Computed values

r2SCAN on HSE06 geometries predicts that an oxygen divacancy in monoclinic HfO2 (P2_1/c) (charge +1, spin 1/2, on the O site with 4 Hf at a mean 2.20 Å and the O site with 3 Hf at a mean 2.08 Å, about C1 symmetry, nucleus: O with 3 Hf at 2.05 to 2.10 Å, 3.64 Å from the atom with the most spin) has a quadrupole coupling eQVzz/h of ¹⁷O of 0.84 MHz and a net spin on the atom (in its Voronoi cell) of 0.034 electrons.

r2SCAN on HSE06 geometries predicts that As on the Si site neighboring As on the Si site in alpha-quartz SiO2 (charge +1, spin 1/2, about C1 symmetry, nucleus: O with 2 As at 1.68 to 2.00 Å, 2.0 Å from the atom with the most spin) (remark: this charge is never the stable one) has a quadrupole coupling eQVzz/h of ¹⁷O of -8.09 MHz and a net spin on the atom (in its Voronoi cell) of 0.257 electrons.